Calculated properties

Crystal	Space group	Theory	Result
Y5Ga2As	I4/mcm	r²SCAN	average partial charge on yttrium by Bader partitioning 1.33 e; average partial charge on gallium by Bader partitioning -2.19 e; average partial charge on arsenic by Bader partitioning -2.07 e
FeO24P6Ta3	R3	r2SCAN+U	average partial charge on iron by Bader partitioning 2.14 e; average partial charge on tantalum by Bader partitioning 3.18 e; average partial charge on phosphorus by Bader partitioning 3.92 e; average partial charge on oxygen by Bader partitioning -1.47 e
GdNi4P2	P42/mnm	r²SCAN	average partial charge on gadolinium by Bader partitioning 1.58 e; average partial charge on nickel by Bader partitioning 0.01 e; average partial charge on phosphorus by Bader partitioning -0.81 e
Li4Pt3Si	R32	r²SCAN	average partial charge on lithium by Bader partitioning 0.86 e; average partial charge on platinum by Bader partitioning -1.59 e; average partial charge on silicon by Bader partitioning 1.32 e
Cr6Ti7	C2/m	r²SCAN	average partial charge on titanium by Bader partitioning 0.75 e; average partial charge on chromium by Bader partitioning -0.88 e
C2PS3Y6	C2/m	r²SCAN	average partial charge on yttrium by Bader partitioning 1.85 e; average partial charge on carbon by Bader partitioning -2.31 e; average partial charge on phosphorus by Bader partitioning -1.95 e; average partial charge on sulfur by Bader partitioning -1.51 e
Sr3CuPtO6	C2/c	r²SCAN	average partial charge on strontium by Bader partitioning 1.59 e; average partial charge on copper by Bader partitioning 1.05 e; average partial charge on platinum by Bader partitioning 1.47 e; average partial charge on oxygen by Bader partitioning -1.22 e
Ag3In2O12P3	C2/c	r²SCAN	average partial charge on silver by Bader partitioning 0.74 e; average partial charge on indium by Bader partitioning 2.10 e; average partial charge on phosphorus by Bader partitioning 3.87 e; average partial charge on oxygen by Bader partitioning -1.50 e
Zn7Ga12Al	R-3	r²SCAN	average partial charge on zinc by Bader partitioning -0.07 e; average partial charge on gallium by Bader partitioning -0.05 e; average partial charge on aluminum by Bader partitioning 1.08 e
CuIn2LiSe4	I-4	r2SCAN+rVV10	average partial charge on lithium by Bader partitioning 0.88 e; average partial charge on copper by Bader partitioning 0.42 e; average partial charge on indium by Bader partitioning 1.13 e; average partial charge on selenium by Bader partitioning -0.89 e
Br4CuPd	C2/m	r2SCAN+U+rVV10	average partial charge on copper by Bader partitioning 0.80 e; average partial charge on palladium by Bader partitioning 0.49 e; average partial charge on bromine by Bader partitioning -0.32 e
Na2O6PuY	R3	r2SCAN+U	average partial charge on sodium by Bader partitioning 0.89 e; average partial charge on yttrium by Bader partitioning 2.26 e; average partial charge on plutonium by Bader partitioning 2.78 e; average partial charge on oxygen by Bader partitioning -1.14 e
Hf2TaVGe2	Immm	r²SCAN	average partial charge on hafnium by Bader partitioning 1.36 e; average partial charge on tantalum by Bader partitioning 0.28 e; average partial charge on vanadium by Bader partitioning 0.53 e; average partial charge on germanium by Bader partitioning -1.77 e
AlBrTe	C2/m	r2SCAN+rVV10	average partial charge on aluminum by Bader partitioning 2.12 e; average partial charge on tellurium by Bader partitioning -1.32 e; average partial charge on bromine by Bader partitioning -0.79 e
Ruddlesden-Popper Cd2Cl7Rb3	-	r2SCAN+rVV10	average partial charge on rubidium by Bader partitioning 0.88 e; average partial charge on cadmium by Bader partitioning 1.23 e; average partial charge on chlorine by Bader partitioning -0.73 e
Co4ScZr	F-43m	r²SCAN	average partial charge on scandium by Bader partitioning 1.47 e; average partial charge on zirconium by Bader partitioning 1.40 e; average partial charge on cobalt by Bader partitioning -0.72 e
Ca5Sn3Br	C2/m	r²SCAN	average partial charge on calcium by Bader partitioning 1.37 e; average partial charge on tin by Bader partitioning -1.97 e; average partial charge on bromine by Bader partitioning -0.93 e
MnNb2Si2	C2/m	r²SCAN	average partial charge on niobium by Bader partitioning 0.96 e; average partial charge on manganese by Bader partitioning -0.02 e; average partial charge on silicon by Bader partitioning -0.95 e
PtAg6	R-3m	r²SCAN	average partial charge on platinum by Bader partitioning -0.50 e; average partial charge on silver by Bader partitioning 0.08 e
Cr4GaS8Zn	F-43m	r²SCAN	average partial charge on zinc by Bader partitioning 0.96 e; average partial charge on gallium by Bader partitioning 1.26 e; average partial charge on chromium by Bader partitioning 1.40 e; average partial charge on sulfur by Bader partitioning -0.98 e
BRh3Si	P21/m	r²SCAN	average partial charge on rhodium by Bader partitioning -0.38 e; average partial charge on silicon by Bader partitioning 0.91 e; average partial charge on boron by Bader partitioning 0.25 e
TiAuIn	P63/mmc	r²SCAN	average partial charge on titanium by Bader partitioning 1.40 e; average partial charge on gold by Bader partitioning -1.51 e; average partial charge on indium by Bader partitioning 0.11 e
palladium monosulfide (PdS)	P42/mmc	r²SCAN	average partial charge on palladium by Bader partitioning 0.40 e; average partial charge on sulfur by Bader partitioning -0.40 e
Ca2Rh2Sn	C2/c	r²SCAN	average partial charge on calcium by Bader partitioning 1.35 e; average partial charge on rhodium by Bader partitioning -1.26 e; average partial charge on tin by Bader partitioning -0.18 e
K2Cu2HfSe4	C2/m	r²SCAN	average partial charge on potassium by Bader partitioning 0.80 e; average partial charge on copper by Bader partitioning 0.35 e; average partial charge on hafnium by Bader partitioning 2.10 e; average partial charge on selenium by Bader partitioning -1.10 e
Y3Al5	Cmcm	r²SCAN	average partial charge on yttrium by Bader partitioning 1.46 e; average partial charge on aluminum by Bader partitioning -0.88 e
CsInO8S2	P-3	r²SCAN	average partial charge on cesium by Bader partitioning 0.93 e; average partial charge on indium by Bader partitioning 2.17 e; average partial charge on sulfur by Bader partitioning 4.10 e; average partial charge on oxygen by Bader partitioning -1.41 e
Ba6ClH2N3	P-3m1	r2SCAN+rVV10	average partial charge on barium by Bader partitioning 1.32 e; average partial charge on nitrogen by Bader partitioning -1.84 e; average partial charge on hydrogen by Bader partitioning -0.77 e; average partial charge on chlorine by Bader partitioning -0.85 e
CoPtO2	R-3m	r2SCAN+U	average partial charge on cobalt by Bader partitioning 1.49 e; average partial charge on platinum by Bader partitioning 0.49 e; average partial charge on oxygen by Bader partitioning -0.99 e
NbTa4W4	I4/mmm	r²SCAN	average partial charge on tantalum by Bader partitioning 0.40 e; average partial charge on niobium by Bader partitioning 0.19 e; average partial charge on tungsten by Bader partitioning -0.45 e
Ag4AlLi4	I4/mmm	r²SCAN	average partial charge on lithium by Bader partitioning 0.85 e; average partial charge on silver by Bader partitioning -0.86 e; average partial charge on aluminum by Bader partitioning 0.05 e
C5H4N2O5Pb	P21/c	r2SCAN+rVV10	average partial charge on lead by Bader partitioning 1.53 e; average partial charge on carbon by Bader partitioning 1.11 e; average partial charge on oxygen by Bader partitioning -1.27 e; average partial charge on nitrogen by Bader partitioning -1.32 e; average partial charge on hydrogen by Bader partitioning 0.48 e